DFT results

Compound	Space group	System	Functional	Remark	Surface energy per unit area [J/m²]
Nb3Se4	No. 176	(0001) face, 6.9 Å thick film	vdW-DF-C09	doubtful: it includes the strain energy of another functional's geometry	1.31
CsNaHgTe2	No. 119	(1 0 0) face, 9.5 Å thick film	HSE06	-	0.16
LaFeAl4	No. 51	(0 0 1) face, 20.7 Å thick film	GGA-PBEsol	-	1.28
ThRuSi3	No. 107	(1 0 0) face, 6.3 Å thick film	MS1	doubtful: it includes the strain energy of another functional's geometry	1.53
Nb5Se4	No. 87	(0 0 1) face, 3.4 Å thick film	HSE06	doubtful: it includes the strain energy of another functional's geometry	1.33
Fr2WOCl5	No. 107	(1 0 0) face, 14.3 Å thick film	HISS	doubtful: it includes the strain energy of another functional's geometry	0.08
MgScRhPd	F-43m	(110) surface, 11.2 Å film	r2SCAN+SOC	-	1.48
ScRhCu2	No. 139	(1 0 0) face, 7.3 Å thick film	PET-OMAD-S (machine-learned potential)	-	1.88
Zr5NbC6	No. 12	(0 1 0) face, 4.9 Å thick film	GGA-PBEsol	-	3.51
CdZn3Se3Te	P3m1	(11-20) surface, 6.2 Å film	HSE06	-	0.22
Ag4CuAl3	No. 10	(1 1 0) face, 12.3 Å thick film	HSEsol	doubtful: it includes the strain energy of another functional's geometry	0.97
CaSc2Zn9	No. 12	(1 0 0) face, 8.5 Å thick film	r2SCAN+D3(BJ)	-	1.56
YCu2Ga2	No. 129	(1 0 0) face, 4.0 Å thick film	r²SCAN	-	1.38
Zr2Rh2In	No. 127	(1 0 0) face, 7.5 Å thick film	PET-OMat-S (machine-learned potential)	-	1.58
HfNb2Mo8	No. 12	(0 0 1) face, 13.7 Å thick film	r²SCAN	-	3.20
CoPS	Pca21	(100) surface, 5.3 Å film	SevenNet-0 (machine-learned potential)	-	0.77